DFT results

optB88-vdW//r²SCAN+rVV10 run on clean W(110) surface, H2O adsorbed on a full inhibitor layer of methoxytrimethylsilane (bound by SiMe3(OMe) → SiC4H11O* + ½ H2; 2.7 per nm²), cell footprint 1.48 nm² (remark: r2SCAN+rVV10 missed its lab check on layers' densities and losses; some of the layer's molecules broke further as it was packed) finished: energy of molecular adsorption, with negative values meaning bound = -0.35 eV